BaO6SrWY (No. 2) by DFT-HSE06 → largest unsigned sphere-projected magnetic moment among tungsten sites 0.41 μ_B
La2HCl3 (C2/m) by r²SCAN+rVV10 → principal component of the electric field gradient at the hydrogen site 0.077 ×10²¹ V/m², hydrogen electric field gradient (EFG) asymmetry parameter 0.29, absolute value of eQV_zz/h at the hydrogen nucleus 0.0053 MHz, position of the highest-frequency peak in the hydrogen NQR spectrum 0.0044 MHz
O12PoTl6 (No. 148) by DFT-r2SCAN → Fermi-level density of states g(E_F) in the presence of SOC 0.03 per eV per atom
CuGa6Rh5 (No. 71) by DFT-r2SCAN → C44 67.2 GPa, C55 7.1 GPa, C66 79.4 GPa
CsEu2Cl6 (P-31m) by r²SCAN+rVV10 → μ_Eu 6.45 μ_B
Ca2Cl7Cs2Rb (No. 139) by r²SCAN+rVV10 → Cs 5p orbital occupancy per atom 6.0, occupied Cs 5p band center relative to the valence band maximum -5.93 eV, Rb 4p orbital occupancy per atom 6.0, occupied Rb 4p band center relative to the valence band maximum -8.68 eV, Cl 3p orbital occupancy per atom 5.8, occupied Cl 3p band center relative to the valence band maximum -0.91 eV
Au2Mg3PtY3 (No. 189) by DFT-r2SCAN → reflectivity for light of wavelength 450 nm 56 %, reflectivity for light of wavelength 550 nm 63 %, reflectivity for light of wavelength 633 nm 60 %, reflectivity for light of wavelength 650 nm 60 %
Ge3Ir4SnY2 (No. 115) by DFT-r2SCAN → absorptive part ε_2 of the interband dielectric function averaged from 800 to 2500 nm 32